Simulation summary

Crystal & Symmetry & Case & Theory & Remark & Result & lab value \\
\hline
BiInSe3 & - & neutral vacant indium site in a sheet, 20-atom cell, μi = μi(pure element) & PBE+D3(BJ) & doubtful: it includes the strain energy of another functional's geometry & defect formation energy 3.90 eV & - \\
Hg3SeTe2 & P3m1 & - & DFT (LDA) & - & theoretical gap between filled and empty levels 0.000 eV & - \\
B3 zinc(II) oxide(110) slab & - & thickness t = 11.5 Å & PW91 & - & ionization energy 6.07 eV & ZnO (P63mc): ionisation energy = 7.82 eV (photothreshold) \\
NaAgTiWO6 & R3 & - & DFT-PBE & - & mean electron mass 1.22 m_e & - \\